Computed values

compound, space group, functional, remark, formation energy [eV/atom], experiment
PdYKO₃, "Imm2, no. 44", PBEsol, -, -1.9, -
TaMoCSi, R3m, SevenNet-l3i5 (machine-learned potential), -, -0.4, -
3C-SiC, "F4̄3m, no. 216", PBEsol, doubtful: it includes the strain energy of another functional's geometry, -0.3, "formation enthalpy = -65.3 kJ/mol (β, cubic, 298 K)"
GaBiSb₂Te₆, "R3m, no. 160", vdW-DF-cx, doubtful: it includes the strain energy of another functional's geometry, -0.1, -